{"compound": "Li₂SrAsH", "space_group": "Cmcm", "system": "neutral H vacancy (V_H), 40-atom simulation cell", "method": "r2SCAN+rVV10", "net spin moment of the cell [μB]": 1, "largest spin moment on one atom [μB]": 0.055}
{"compound": "CsCaSbBr₆(11-20) slab", "space_group": "P312", "system": "7.3 Å thick film", "method": "HSE06", "ionization energy [eV]": 7.4}
{"compound": "Zr₃TiIn₃Se₈", "space_group": "R-3m", "system": "neutral Zr vacancy (V_Zr), 30-atom supercell, referenced to the pure elements", "method": "r2SCAN", "remark": "doubtful: it includes the strain energy of another functional's geometry", "defect formation energy [eV]": 1.9}
{"compound": "Au₇Ag₃", "space_group": "C2/m", "system": "Cd replacing Ag (Cd_Ag) (next to 2 Ag and 10 Au), 6.67% Cd doping", "method": "PBEsol", "density of states within about 0.4 eV of the Fermi level [states/eV per atom]": 0.262}
{"compound": "Ti₅Ru₃(110) slab", "space_group": "P4/mmm", "system": "8.6 Å thick film", "method": "r2SCAN", "mean distance to the nearest neighbour [Å]": 2.541, "distance between the film's outermost nuclei [Å]": 6.501, "shortest distance between two atoms [Å]": 2.512}
{"compound": "ScCu₄In₃O₈", "space_group": "P2/m", "system": "neutral Sc-on-Cu antisite (Sc_Cu) (site 2 of 2), 32-atom supercell, referenced to the pure elements", "method": "PBEsol", "defect formation energy [eV]": -1.8}
{"compound": "Pb4SnS2Se3", "space_group": "R-3m", "system": "(11-20) surface, 4.2 Å film", "method": "r2SCAN", "surface energy [J/m2]": 0.2}
{"compound": "ZrSnS₂Te₂", "space_group": "Pm", "system": "sheet, 5-layer", "method": "HSEsol", "calculated band gap [eV]": 0.0}
{"compound": "TaMn2Co3", "space_group": "Cmmm", "system": "(010) surface, 6.2 Å film", "method": "PBEsol", "density of states within about 0.2 eV of the Fermi level [states/eV per atom]": 0.893, "spin polarisation near the Fermi level [%]": 3.51, "largest spin moment on one atom [μB]": 3.433}
{"compound": "CoNi3Cu2", "space_group": "P3m1", "method": "PBEsol", "bulk modulus [GPa]": 209}
{"compound": "MgVRu₂(110) slab", "space_group": "P4/mmm", "system": "6.3 Å thick film", "method": "PBEsol", "work function [eV]": 4.5}
{"compound": "Ti₂CAs(11-20) slab", "space_group": "R-3m", "system": "6.3 Å thick film", "method": "BEEF-vdW", "remark": "doubtful: it includes the strain energy of another functional's geometry", "surface energy [J/m2]": 1.8}